Calculated properties

| crystal | functional | remark | result |
|---|---|---|---|
| amorphous Zr51Al30Y19 oxide | r²SCAN+rVV10 | a learned potential made the glass | harmonic cV at 500 K 0.608 J/(g K); harmonic cV at 600 K 0.631 J/(g K) |
| 45.9In₂O₃–32.1Ga₂O₃–16.5ZnO–5.5Al₂O₃ glass (mol%) | r²SCAN+rVV10 | a learned potential made the glass | harmonic cV at 100 K 0.186 J/(g K); harmonic cV at 150 K 0.269 J/(g K); harmonic cV at 200 K 0.334 J/(g K); harmonic cV at 250 K 0.382 J/(g K); harmonic cV at 300 K 0.417 J/(g K); harmonic cV at 400 K 0.462 J/(g K) |
| Ga₁₀Ge₂₅Se₆₅ glass | r²SCAN+rVV10 | a learned potential made the glass | harmonic cV at 100 K 0.218 J/(g K); harmonic cV at 150 K 0.264 J/(g K); harmonic cV at 200 K 0.287 J/(g K); harmonic cV at 250 K 0.300 J/(g K); harmonic cV at 300 K 0.308 J/(g K); harmonic cV at 400 K 0.315 J/(g K) |
| amorphous Si84Na16 oxide | r²SCAN+rVV10 | a learned potential made the glass | harmonic cV at 500 K 0.986 J/(g K); harmonic cV at 600 K 1.05 J/(g K) |
| C₅₂H₃₇Si₁₁ glass (1.723 g/cc) | r²SCAN+rVV10 | a learned potential made the glass | harmonic cV at 100 K 0.283 J/(g K); harmonic cV at 150 K 0.465 J/(g K); harmonic cV at 200 K 0.640 J/(g K); harmonic cV at 250 K 0.808 J/(g K); harmonic cV at 300 K 0.966 J/(g K); harmonic cV at 400 K 1.25 J/(g K) |
| 60.5SiO₂–16.3Al₂O₃–23.3GeO₂ glass (mol%) | r²SCAN+rVV10 | a learned potential made the glass | harmonic cV at 500 K 0.868 J/(g K); harmonic cV at 600 K 0.919 J/(g K) |
| 42.9La₂O₃–57.1ZrO₂ glass (mol%) | r²SCAN+rVV10 | a learned potential made the glass | harmonic cV at 500 K 0.423 J/(g K); harmonic cV at 600 K 0.433 J/(g K) |
| As₄₈Sb₁₄Se₃₈ glass | r²SCAN+rVV10 | a learned potential made the glass | harmonic cV at 500 K 0.295 J/(g K); harmonic cV at 600 K 0.297 J/(g K) |
| amorphous Si79N11B10 at 2.330 g/cm³ | r²SCAN+rVV10 | a learned potential made the glass | harmonic cV at 100 K 0.283 J/(g K); harmonic cV at 150 K 0.456 J/(g K); harmonic cV at 200 K 0.589 J/(g K); harmonic cV at 250 K 0.684 J/(g K); harmonic cV at 300 K 0.753 J/(g K); harmonic cV at 400 K 0.841 J/(g K) |
| As₅₀Sb₁₄Se₃₆ glass | r²SCAN+rVV10 | a learned potential made the glass | harmonic cV at 100 K 0.213 J/(g K); harmonic cV at 150 K 0.253 J/(g K); harmonic cV at 200 K 0.271 J/(g K); harmonic cV at 250 K 0.281 J/(g K); harmonic cV at 300 K 0.287 J/(g K); harmonic cV at 400 K 0.293 J/(g K) |
| amorphous Ti91Bi9 oxide | r²SCAN+rVV10 | a learned potential made the glass | harmonic cV at 500 K 0.698 J/(g K); harmonic cV at 600 K 0.723 J/(g K) |
| Si₄₀Se₆₀ glass | r²SCAN+rVV10 | a learned potential made the glass | harmonic cV at 100 K 0.228 J/(g K); harmonic cV at 150 K 0.289 J/(g K); harmonic cV at 200 K 0.330 J/(g K); harmonic cV at 250 K 0.357 J/(g K); harmonic cV at 300 K 0.375 J/(g K); harmonic cV at 400 K 0.395 J/(g K) |
| glassy Co₄₀Fe₄₀Hf₂₀ | r2SCAN | a learned potential made the glass; some cells are partly ordered | harmonic cV at 100 K 0.184 J/(g K); harmonic cV at 150 K 0.237 J/(g K); harmonic cV at 200 K 0.263 J/(g K); harmonic cV at 250 K 0.277 J/(g K); harmonic cV at 300 K 0.285 J/(g K); harmonic cV at 400 K 0.294 J/(g K) |
| 50.4Ta₂O₅–49.6HfO₂ glass (mol%) | r²SCAN+rVV10 | a learned potential made the glass | harmonic cV at 500 K 0.337 J/(g K); harmonic cV at 600 K 0.349 J/(g K) |
| amorphous Si86Y14 oxynitride with 72% N | r²SCAN+rVV10 | a learned potential made the glass | harmonic cV at 100 K 0.179 J/(g K); harmonic cV at 150 K 0.311 J/(g K); harmonic cV at 200 K 0.429 J/(g K); harmonic cV at 250 K 0.532 J/(g K); harmonic cV at 300 K 0.617 J/(g K); harmonic cV at 400 K 0.745 J/(g K) |
| 61SiO₂–39CaO glass (mol%) | r²SCAN+rVV10 | a learned potential made the glass | harmonic cV at 500 K 0.917 J/(g K); harmonic cV at 600 K 0.965 J/(g K) |
| amorphous Al67Si18Bi15 oxide | r²SCAN+rVV10 | a learned potential made the glass | harmonic cV at 500 K 0.676 J/(g K); harmonic cV at 600 K 0.711 J/(g K) |
| glassy Co₆₃Ni₂₁B₁₆ | r2SCAN | a learned potential made the glass | harmonic cV at 100 K 0.228 J/(g K); harmonic cV at 150 K 0.319 J/(g K); harmonic cV at 200 K 0.373 J/(g K); harmonic cV at 250 K 0.406 J/(g K); harmonic cV at 300 K 0.427 J/(g K); harmonic cV at 400 K 0.451 J/(g K) |
| 41.7In₂O₃–37.9SiO₂–9.8Al₂O₃–10.6ZnO glass (mol%) | r²SCAN+rVV10 | a learned potential made the glass | harmonic cV at 500 K 0.539 J/(g K); harmonic cV at 600 K 0.561 J/(g K) |
| amorphous Si62Al38 oxide | r²SCAN+rVV10 | a learned potential made the glass | harmonic cV at 500 K 0.985 J/(g K); harmonic cV at 600 K 1.05 J/(g K) |
| 93HfO₂–7SiO₂ glass (mol%) | r²SCAN+rVV10 | a learned potential made the glass | harmonic cV at 100 K 0.119 J/(g K); harmonic cV at 150 K 0.175 J/(g K); harmonic cV at 200 K 0.220 J/(g K); harmonic cV at 250 K 0.254 J/(g K); harmonic cV at 300 K 0.279 J/(g K); harmonic cV at 400 K 0.312 J/(g K) |
| amorphous Si79P15Al6 oxide | r²SCAN+rVV10 | a learned potential made the glass; the cells have voids | harmonic cV at 100 K 0.259 J/(g K); harmonic cV at 150 K 0.409 J/(g K); harmonic cV at 200 K 0.536 J/(g K); harmonic cV at 250 K 0.642 J/(g K); harmonic cV at 300 K 0.733 J/(g K); harmonic cV at 400 K 0.872 J/(g K) |
| 89SiO₂–4.7Al₂O₃–6.3SrO glass (mol%) | r²SCAN+rVV10 | a learned potential made the glass | harmonic cV at 500 K 0.919 J/(g K); harmonic cV at 600 K 0.978 J/(g K) |
| As₃₈Ge₁₃Se₄₉ glass | r²SCAN+rVV10 | a learned potential made the glass | harmonic cV at 500 K 0.319 J/(g K); harmonic cV at 600 K 0.321 J/(g K) |